DFT results

When BaNbPO2 (P4/mmm) is calculated with DFT-PBEsol, the bulk modulus B$_{0}$ is 133 GPa.
We ran DFT (r2SCAN) on MnAg (Pm$\bar{3}$m, #221) (remark: not the ground state) and found that its bulk modulus B$_{0}$ is 96 GPa.
When Sn$_{2}$Ge$_{5}$S$_{7}$ (C2/m, #12) is calculated with PET-OMAD-S (machine-learned potential), the bulk modulus B$_{0}$ is 57 GPa.
When MoRe$_{3}$S$_{4}$Te$_{4}$ (R3m, #160) is calculated with SevenNet-l3i5 (machine-learned potential), the bulk modulus B$_{0}$ is 48 GPa.